amorphous Ga-Zn oxide (Ga:Zn = 1:5), Zn atom (bonded to 4 O; 3.24 Å from the defect) at interstitial H (charge -1; as a hydroxyl; nearest metals Zn at 2.3 Å, Zn at 2.4 Å, Zn at 2.6 Å, Ga at 2.6 Å and Zn at 2.6 Å); r2SCAN (remark: such values missed their lab check; a learned potential made the glass; metals trap two of the electrons, and in HSE06 such forms are almost never as stable as charge +1; includes a lasting rearrangement of the glass); ⁶⁷Zn quadrupole coupling constant (C_Q): 15.4 MHz; η (EFG): 0.57
amorphous Ga-Zn-O with Ga:Zn = 1:1, Zn atom (bonded to 4 O at 1.95 to 2.03 Å), defect-free, quenched sample 5; r2SCAN (remark: such values missed their lab check; a learned potential made the glass); ⁶⁷Zn quadrupole coupling constant (C_Q): 20.5 MHz; η (EFG): 0.68
amorphous In-Zn-O with In:Zn = 1:3, Zn atom (bonded to 5 O at 1.93 to 2.45 Å), defect-free, quenched sample 7; HSE06 on r²SCAN geometries (remark: such values missed their lab check; a learned potential made the glass); ⁶⁷Zn quadrupole coupling constant (C_Q): 29.6 MHz
amorphous Ga-Zn-O with Ga:Zn = 1:2, Zn atom (bonded to 4 O at 1.86 to 2.21 Å), defect-free, quenched sample 4; r2SCAN (remark: such values missed their lab check; a learned potential made the glass); ⁶⁷Zn quadrupole coupling constant (C_Q): 44.4 MHz; η (EFG): 0.69